First-principles data

Q: What does r2SCAN meta-GGA give for RbK₃Sc₃₆Zr₁₆O₈ in #187?
A: The density ρ is 4.05 g cm⁻³, the energy relative to competing phases is 94 meV atom⁻¹, the atomisation energy per atom is 4.81 eV atom⁻¹ and the D(E_F) is 0.64 per eV per atom.

Q: What does r2SCAN+rVV10 give for Na₂AgAs in #63?
A: The density ρ is 4.28 g cm⁻³, the energy relative to competing phases is -52 meV atom⁻¹ and the atomisation energy per atom is 2.58 eV atom⁻¹.

Q: What does r2SCAN+rVV10 give for K₅As₄ in #14?
A: The density ρ is 2.67 g cm⁻³, the energy relative to competing phases is 112 meV atom⁻¹, the atomisation energy per atom is 2.35 eV atom⁻¹ and the D(E_F) is 0.09 per eV per atom.

Q: What does r2SCAN meta-GGA give for Cs₂BaSrBr₆ in #14?
A: The density ρ is 3.72 g cm⁻³, the energy relative to competing phases is 23 meV atom⁻¹ and the atomisation energy per atom is 3.62 eV atom⁻¹.